Simulation summary

Task: estimate the r²SCAN result for Sc6IrBi2 (space group P-62m).
Answer: Sc 3d contribution to N(EF) in states per eV per Sc atom 0.73, Ir 5d contribution to N(EF) in states per eV per Ir atom 0.26, Bi 6s contribution to N(EF) in states per eV per Bi atom 0.005 and Bi 6p contribution to N(EF) in states per eV per Bi atom 0.056

Task: estimate the r²SCAN result for Ba8Al (space group I4/mmm).
Answer: logarithmic derivative of the magnetic moment with respect to volume 0.71 and bulk modulus 8.7 GPa

Task: estimate the r2SCAN+U+rVV10 result for KLi2MnBr6 (space group P-1).
Answer: splitting between the top valence band and the next same-spin band 0.22 eV

Task: estimate the r²SCAN result for CdSO3 (space group R-3).
Answer: energy separation ΔE to the next valence band 0.00 eV

Q: What does r²SCAN give for RbAlMo2O8 (space group P-3m1)?
A: The electric field gradient Vzz at Rb is -3.87 ×10²¹ V/m², the (Vxx − Vyy)/Vzz at the Rb site is 0.00, the size of the Rb NMR quadrupolar coupling CQ is 12.5 MHz, the frequency of the uppermost Rb NQR line is 6.25 MHz, the electric field gradient Vzz at Al is -0.07 ×10²¹ V/m² and the (Vxx − Vyy)/Vzz at the Al site is 0.00.

Task: estimate the r²SCAN result for YPd9Ag2 (space group P4/mmm).
Answer: unscreened Drude plasma frequency ħω_p 4.29 eV, smallest principal Drude plasma energy ħω_p 3.98 eV, lowest plasmon energy ħω_pl 8.07 eV, Q_LSP (−ε′/ε″) at 633 nm 0.47, fraction of incident sunlight absorbed by an opaque specimen 35 % and VLT (10 nm film) 28 %

Task: estimate the r2SCAN+U result for Mg6ZnCrO8 (space group P4/mmm).
Answer: energy width ΔE of the hyperbolic window 0.91 eV and mean ε2 over 800–2500 nm (interband only, no Drude term) 1.5

Q: What does r2SCAN+U give for LiFe(AsO4)(OH) (space group P-1)?
A: The ⟨q_Bader⟩(Li) is 0.91 e, the ⟨q_Bader⟩(Fe) is 2.02 e, the ⟨q_Bader⟩(H) is 0.60 e, the ⟨q_Bader⟩(As) is 2.85 e and the ⟨q_Bader⟩(O) is -1.28 e.

Task: estimate the r2SCAN+U result for BaMnF6 (space group R-3).
Answer: B0 24 GPa

Task: estimate the r²SCAN result for Li2EuSiSe4 (space group I-42m).
Answer: electric field gradient Vzz at Li 0.171 ×10²¹ V/m², (Vxx − Vyy)/Vzz at the Li site 0.00, size of the Li NMR quadrupolar coupling CQ 0.165 MHz, frequency of the uppermost Li NQR line 0.083 MHz, electric field gradient Vzz at Eu -2.89 ×10²¹ V/m² and (Vxx − Vyy)/Vzz at the Eu site 0.00

Q: What does r²SCAN give for BaMgIn (space group Pnma)?
A: The energy width ΔE of the hyperbolic window is 0.00 eV and the mean ε2 over 800–2500 nm (interband only, no Drude term) is 24.

Q: What does r²SCAN give for CdP2 (space group P21/c)?
A: The c-axis hole effective mass is 0.17 m_0, the effective hole mass mh along the reciprocal axis a* is 1.5 m_0 and the hole effective mass along the b axis is 6.8 m_0.

Task: estimate the r²SCAN result for HfNbN (space group P4/nmm).
Answer: σ_abs/V for a small spherical nanoparticle in water at λ = 400–700 nm 22 μm²/μm³ and σ_abs/V for a small spherical nanoparticle in water at λ = 700–1350 nm 4.3 μm²/μm³

Task: estimate the r²SCAN result for BaCaZn (space group I4mm).
Answer: unscreened Drude plasma frequency ħω_p 3.26 eV, smallest principal Drude plasma energy ħω_p 2.88 eV, lowest plasmon energy ħω_pl 8.23 eV, Q_LSP (−ε′/ε″) at 633 nm 0.62, fraction of incident sunlight absorbed by an opaque specimen 38 % and VLT (10 nm film) 44 %

Q: What does r²SCAN give for Co3NiGa4 (space group P4/mmm)?
A: The resistivity × MFP, worst axis is 15.3 ×10⁻¹⁶ Ω m².

Task: estimate the r²SCAN result for NH4LuP2O7 (space group P2_1/c).
Answer: average atomic basin volume of nitrogen from Bader analysis 16.1 Å^3, average atomic basin volume of hydrogen from Bader analysis 2.7 Å^3, average atomic basin volume of lutetium from Bader analysis 12.0 Å^3, average atomic basin volume of phosphorus from Bader analysis 2.8 Å^3 and average atomic basin volume of oxygen from Bader analysis 17.2 Å^3

Task: estimate the r2SCAN+rVV10 result for La7FeBr12 (space group R-3).
Answer: electron band mass 4.10 m_0

Q: What does r²SCAN give for K2Au (space group I4/mcm)?
A: The electric field gradient Vzz at K is -1.73 ×10²¹ V/m², the (Vxx − Vyy)/Vzz at the K site is 0.46, the size of the K NMR quadrupolar coupling CQ is 2.52 MHz and the frequency of the uppermost K NQR line is 1.30 MHz.

Q: What does r2SCAN + spin-orbit coupling give for Rb3ZnBr5 (space group Pnma)?
A: The spin splitting ΔEVB is 0.00 meV, the spin-splitting parameter α of the valence band is 0.00 eV Å, the spin splitting ΔCB is 0.00 meV and the SOC-induced spin-splitting parameter α (conduction band) is 0.00 eV Å.

Task: estimate the r2SCAN shifted to the HSE06 gap result for Rb2UF8 (space group Imm2).
Answer: index of refraction for a-polarized light (589 nm) 1.63, refractive index along the b axis at 589 nm 1.66 and index of refraction for c-polarized light (589 nm) 1.61

Task: estimate the r2SCAN+rVV10 shifted to the HSE06 gap result for C28H26N4O8 (space group P-1).
Answer: static index of refraction (electronic only) 1.76, high-frequency dielectric constant 3.09, index of refraction at 589 nm 1.80, Δn(λ → ∞) 0.397, birefringence at 589 nm 0.446 and νd 25

Q: What does r²SCAN give for Li2SrSiO4 (space group P3_121)?
A: The B/G is 1.56, the longitudinal wave velocity is 7.07 km/s, the shear-wave speed cs is 4.16 km/s, the Debye velocity is 4.61 km/s, the Debye temperature is 612 K and the κph,min is 1.7 W/(m K).

Task: estimate the r2SCAN + spin-orbit coupling result for Ca2ZrTiO6 (space group P21/c).
Answer: spin splitting ΔEVB 0.00 meV, spin-splitting parameter α of the valence band 0.00 eV Å, spin splitting ΔCB 0.00 meV and SOC-induced spin-splitting parameter α (conduction band) 0.00 eV Å

Task: estimate the r²SCAN result for LaZn4Ga2 (space group Cmmm).
Answer: Im ε_inter at ħω = 0.5 eV 38, Im ε_inter at ħω = 0.75 eV 27, Im ε_inter at ħω = 1 eV 26, Im ε_inter at ħω = 1.25 eV 29, Im ε_inter at ħω = 1.5 eV 30 and Im ε_inter at ħω = 2 eV 32

Q: What does r²SCAN give for SrLa2O4 (space group Cmcm)?
A: The electric field gradient Vzz at Sr is 7.06 ×10²¹ V/m², the (Vxx − Vyy)/Vzz at the Sr site is 0.86, the size of the Sr NMR quadrupolar coupling CQ is 52.0 MHz, the frequency of the uppermost Sr NQR line is 8.13 MHz, the electric field gradient Vzz at La is -13.8 ×10²¹ V/m² and the (Vxx − Vyy)/Vzz at the La site is 0.75.

Task: estimate the r²SCAN result for TaRhPd6 (space group I4/mmm).
Answer: DOS at the Fermi level (SOC included) 0.73 per eV per atom

Q: What does r²SCAN give for AgMnSe2 (space group Pm)?
A: The electron effective mass along b is 0.38 m_0, the me* at 3° from [101] is 0.90 m_0 and the me* at 10° from [10−1] is 20 m_0.

Q: What does r²SCAN give for MgFe22B6 (space group Fm-3m)?
A: The unscreened plasma frequency is 2.76 eV, the r.m.s. Fermi speed is 2.27 ×10⁵ m/s, the ρ0λ product is 19.7 ×10⁻¹⁶ Ω m² and the degree of spin polarization of the current is 60 %.

Task: estimate the r²SCAN result for WMnRh6 (space group P4/mmm).
Answer: electronic density of states at the Fermi level N(EF) 0.67 per eV per atom

Q: What does r²SCAN give for CoSbSe (space group Pmn2_1)?
A: The cell volume per atom is 18.6 Å³ per atom.

Q: What does r2SCAN+rVV10 give for Ba3Nb2S9 (space group P2_1/c)?
A: The electron band mass is 1.70 m_0.

Task: estimate the r²SCAN result for Y4Co4Al (space group C2/m).
Answer: average atomic basin volume of yttrium from Bader analysis 17.1 Å^3, average atomic basin volume of cobalt from Bader analysis 23.3 Å^3 and average atomic basin volume of aluminum from Bader analysis 16.3 Å^3